Computed values

β-Ga2O3 (space group C2/m), Mg on Ga's site next to Zn on Ga's site, charge -1, spin 1/2, on the Ga site with 4 O at a mean 1.84 Å and the Ga site with 6 O at a mean 2.00 Å, about C1 symmetry, nucleus: Ga with 4 O at 1.83 to 1.87 Å, 3.36 Å from the atom with the most spin | PBEsol on HSE06 geometries | ⁶⁹Ga quadrupole coupling constant: -17.4 MHz | spin density integrated over the atom's Voronoi cell: -0.001 electrons
gallium mononitride (GaN), (Zn_Ga + V_Ga) complex, charge -1, spin 3/2, about C1 symmetry, nucleus: Ga with 4 N at 1.93 to 1.95 Å, 5.16 Å from the atom with the most spin | r2SCAN on HSE06 geometries (remark: the sign means little, as η is near 1) | ⁶⁹Ga quadrupole coupling constant: -8.47 MHz